Computed values

1. hydroxylated monoclinic ZrO2(-111), with 4.5 bridging OH per nm², O atom (bonded to S, and to Zr of the surface) of intact adsorbed MeSO3H, coverage 0.75 per nm²: PBEsol ΔSCF on r²SCAN+rVV10 geometries (remark: its lab check passed, but had no case like this; at best metastable, as a reacted form is lower; a bond of the surface opens) core-level O 1s binding energy (from the vacuum level of the adsorbate-free surface, calibrated to one measured line) 537.15 eV, core-level O 1s binding-energy shift (relative to the substrate's own line) 2.32 eV
2. (101) surface of α-cristobalite SiO₂ with a single-silanol density of 4.9 nm⁻², surface O atom (bonded to Si, and to Sb of the adsorbate; 0.3 Å below the adsorbate-free surface's top heavy atom) beside the adsorbed product of the step O-Sb(OEt)2* + H → O-Sb(OEt)* + EtOH (earlier: Sb(OEt)3 binds at O-H and loses OEt as EtOH), coverage 0.61 per nm²: r²SCAN ΔSCF on r²SCAN+rVV10 geometries (remark: its lab check passed, but had no case like this; the product may have lower forms; less sure, as electrons probably drifted into a level that the hole pulls down) core-level O 1s binding energy (from the vacuum level of the adsorbate-free surface, calibrated to one measured line) 536.92 eV, core-level O 1s binding-energy shift (relative to the substrate's own line) -1.05 eV, final-state (screening) part of the O 1s shift (relative to the substrate's own line) -0.68 eV
3. bare Ru(0001) surface, O atom (bonded to N, and to Ru of the surface) of intact adsorbed Co(CO)3(NO), coverage 0.99 per nm²: RPBE ΔSCF on r²SCAN+rVV10 geometries (remark: its lab check passed, but had no case like this; partly dissociated, with a bond stretched by over 18%) core-level O 1s binding energy (from the Fermi level, calibrated to one measured line) 530.65 eV
4. bare, unpassivated (101) surface of the anatase polymorph of TiO₂, surface O atom (bonded to 2 Ti, and to C of the adsorbate; 0.2 Å above the adsorbate-free surface's top heavy atom) beside intact adsorbed hexafluoroacetylacetone (enol), coverage 0.86 per nm²: r²SCAN ΔSCF on r²SCAN+rVV10 geometries (remark: its lab check passed, but had no case like this; at best metastable, as a reacted form is lower) core-level O 1s binding energy (from the vacuum level of the adsorbate-free surface, calibrated to one measured line) 536.96 eV, core-level O 1s binding-energy shift (relative to the substrate's own line) 1.37 eV, initial-state part of the O 1s shift (relative to the substrate's own line) 0.56 eV, final-state (screening) part of the O 1s shift (relative to the substrate's own line) 0.81 eV
5. bare m-HfO₂(-111) surface, surface O atom (bonded to 2 Hf, and to Mo of the adsorbate; 0.1 Å above the adsorbate-free surface's top heavy atom) beside intact adsorbed MoOCl4, coverage 0.76 per nm²: r²SCAN ΔSCF on r²SCAN+rVV10 geometries (remark: its lab check passed, but had no case like this) core-level O 1s binding energy (from the vacuum level of the adsorbate-free surface, calibrated to one measured line) 536.24 eV, core-level O 1s binding-energy shift (relative to the substrate's own line) 0.75 eV, initial-state part of the O 1s shift (relative to the substrate's own line) 1.07 eV, final-state (screening) part of the O 1s shift (relative to the substrate's own line) -0.32 eV
6. bare Co(0001) surface, O atom (in ClMoO2; bonded to Mo, and to Co of the surface) of the adsorbed product of the step MoO2Cl2 → MoO2Cl* + Cl*, coverage 1.19 per nm²: PBEsol ΔSCF on r²SCAN+rVV10 geometries (remark: its lab check passed, but had no case like this; the product may have lower forms) core-level O 1s binding energy (from the Fermi level, calibrated to one measured line) 530.23 eV
7. clean β-Si₃N₄(0001) slab, O atom (bonded to C and Al, and to Si of the surface) of intact adsorbed AlMe2(OiPr), coverage 0.67 per nm²: PBEsol ΔSCF on r²SCAN+rVV10 geometries (remark: its lab check passed, but had no case like this; the surface is metastable, as it has a lower form; at best metastable, as a reacted form is lower) core-level O 1s binding energy (from the vacuum level of the adsorbate-free surface, calibrated to one measured line) 539.20 eV
8. hydroxylated (0001) surface of α-Al₂O₃ with a bridging OH density of 15.3 nm⁻², surface O atom (bonded to H and 2 Al, and to Al of the adsorbate; level with the adsorbate-free surface's top heavy atom) beside the adsorbed product of the step O-AlMeCl* + O3 → O-AlCl(CH2-OOOH)* (earlier: AlMe2Cl monomer binds at O-H and loses Me as CH4), coverage 0.73 per nm²: PBEsol ΔSCF on r²SCAN+rVV10 geometries (remark: its lab check passed, but had no case like this; the product may have lower forms) core-level O 1s binding energy (from the vacuum level of the adsorbate-free surface, calibrated to one measured line) 536.62 eV, core-level O 1s binding-energy shift (relative to the substrate's own line) 2.28 eV
9. bare cubic TaN(100), distorted, O atom (bonded to Ru, and to Ta of the surface; one of 4 alike) of intact adsorbed RuO4, coverage 0.65 per nm²: RPBE ΔSCF on r²SCAN+rVV10 geometries (remark: its lab check passed, but had no case like this; the thin slab distorts; the surface is metastable, as it has a lower form; partly dissociated, with a bond stretched by over 18%; may be in another magnetic state; the slab is probably too thin, so it may be 0.4 eV off; a bond of the surface opens) core-level O 1s binding energy (from the Fermi level, calibrated to one measured line) 530.14 eV
10. InGaZnO₄ (amorphous, 6.9 surface OH per nm²), surface O atom (bonded to H and In, and to Ga of the adsorbate; donating an H bond to O; 0.3 Å above the adsorbate-free surface's top heavy atom) beside the adsorbed product of the step O-GaEt2* + H2O → O-GaEt(OH)* + C2H6 (earlier: GaEt3 binds at O-H and loses Et as C2H6), coverage 0.86 per nm²: PBEsol ΔSCF on r²SCAN+rVV10 geometries (remark: its lab check passed, but had no case like this; one small patch, and a learned potential made the glass; the surface is metastable, as it has a lower form; the product may have lower forms) core-level O 1s binding energy (from the vacuum level of the adsorbate-free surface, calibrated to one measured line) 536.14 eV, core-level O 1s binding-energy shift (relative to the substrate's own line) 1.49 eV
11. clean β-Ga₂O₃(010) slab, surface O atom (bonded to 2 Ga, and to Si of the adsorbate; 0.1 Å above the adsorbate-free surface's top heavy atom) beside reacted SiCl4 (split into Cl2Si (on O) and 2 × Cl (on Ga)), coverage 0.73 per nm²: PBEsol ΔSCF on r²SCAN+rVV10 geometries (remark: its lab check passed, but had no case like this; the surface is metastable, as it has a lower form; other products may be lower) core-level O 1s binding energy (from the vacuum level of the adsorbate-free surface, calibrated to one measured line) 537.93 eV, core-level O 1s binding-energy shift (relative to the substrate's own line) 1.50 eV